Simulation summary

formula	symmetry	theory	result
BiInS2Cl2	P21/m	optB86b-vdW	E_f -0.8 eV atom⁻¹
AlLa5	P-62m, hexagonal	r²SCAN	atomic volume 33 Å^3/atom